Simulation summary

We ran HSE06 hybrid DFT on a neutral chlorine self-interstitial (Cl_i) in rhombohedral K3YCl6 (No. 148) (30-atom cell, from the pure elements) (remark: doubtful: it includes the strain energy of another functional's geometry) and found that its formation energy is 0.92 eV.
We ran PET-OMat-S (machine-learned potential) on a neutral Mn-on-Ge antisite in MnAlGe (Pnma) (24-atom cell, from the pure elements) and found that its formation energy is 0.54 eV.